Simulation summary

CsAcS<sub>2</sub> (R-3m, #166), (10-14) facet
functional: r2SCAN+rVV10
surface energy per unit area: 0.45 J/m2